First-principles data

We ran PBEsol on r2SCAN+rVV10 geometries on the TiN/o-Hf$_{0.5}$Zr$_{0.5}$O$_{2}$/TiN stack in short circuit ((001)-oriented Pca2_1 film, Ti-terminated (111) electrodes) (8 cation planes thick, ordered alloy, rock-salt TiN strained to fit the film, abrupt single-domain model, polarization counted from cubic fluorite, with Ti in place of all the outermost cations at its top interface, polarized away from the top interface) (remark: the same calculation in HSE06 missed its lab check; the film became distorted at an interface) and found that its conduction-band offset from the electrode Fermi level (P toward the interface) is 0.34 eV.